According to PBEsol, a (001) superlattice of rock-salt MgO and ZnO (3 and 1 cation planes in turn, stress-free) (remark: not checked against measurements) has a ΔE vs. 0.75 rocksalt MgO + 0.25 wurtzite ZnO of 48.6 meV per formula unit.